{"compound": "hydroxylated α-cristobalite SiO2(101) (single silanols, 4.9 OH/nm²)", "system": "band of the O-H stretch of weakly hydrogen-bonded OH bonded to Si (the lower in wavenumber of 2 such; one mode per cell) at the reacting site after the step Mg-O-H* + HfCl4 → Mg-O-HfCl3* + HCl (earlier: MgCp2 binds at O-H and loses Cp as CpH, then H2O replaces the grafted group's Cp with OH, releasing CpH), A_cell = 1.6 nm²", "method": "r2SCAN+rVV10", "remark": "such values missed their lab check in r2SCAN+rVV10; the product may have lower forms; rough for a hydrogen-bonded group", "fundamental frequency in the Morse oscillator model [cm^-1]": 3477}